compound; system; theory; remark; result
hydroxylated α-cristobalite SiO2(101) (single silanols, 4.9 OH/nm²); "surface O atom (bonded to Si, and to Si of the adsorbate; 0.1 Å above the adsorbate-free surface's top heavy atom) beside the adsorbed product of the step O-SiH2(SiH3)* + O3 → O-SiH(SiH3)(OOOH)* (earlier: Si3H8 binds at O-H and loses SiH3 as SiH4), surface concentration Γ = 0.61 nm⁻²"; HSE06 ΔSCF on r2SCAN+rVV10 geometries; "its lab check passed, but had no case like this; the product may have lower forms"; "O 1s BE (vs. E_vac of the adsorbate-free surface, one-point calibration to experiment) 537.75 eV; ΔBE(O 1s) vs. the substrate peak -0.21 eV"
hydroxyl-covered monoclinic HfO2(-111) with OH densities of 2.3 nm⁻² (terminal) and 2.3 nm⁻² (bridging); "O atom (in COS; bonded to C, and to Hf of the surface; accepting an H bond from O) of reacted COS (turned into CHO2S (with OH from the slab, on Hf)), surface concentration Γ = 0.76 nm⁻²"; r2SCAN ΔSCF on r2SCAN+rVV10 geometries; "its lab check passed, but had no case like this; other products may be lower"; "O 1s BE (vs. E_vac of the adsorbate-free surface, one-point calibration to experiment) 537.52 eV; ΔBE(O 1s) vs. the substrate peak 2.31 eV; O 1s CLS in the initial-state approximation, relative to the substrate peak 1.41 eV; relaxation contribution to the O 1s chemical shift with respect to the substrate peak 0.90 eV"